Computed values

compound	symmetry	theory	maximum phonon frequency at Γ (simulation cell) [cm⁻¹]
tetragonal C3 Si5	I-42m	HSE	755.1